DFT results

Calculations on the pre-reactive complex of the gas-phase protonolysis reaction NiCl2 + CH3CH(CH3)OH -> Ni(CH3CH(CH3)O)Cl + HCl (triplet) with ωB97X-D3(BJ) yield a ΔS(298 K, 1 bar) relative to separated reactants of -144.0 J/(mol K), a sum of Hirshfeld atomic charges Σq over the fragment from reactant 1 of -0.24 e and an α minus β electron population on the first reactant's atoms of 1.94.